compound & symmetry & system & method & result \\
\hline
Sc2Co3Ga & R-3m & at 10 GPa & DFT (LDA) & lowest zone-center optical phonon frequency (negative if imaginary) 127.0 cm⁻¹ \\
trigonal BeCd₂Te₃ & P3m1 & - & DFT-r2SCAN & formation enthalpy -0.45 eV/atom \\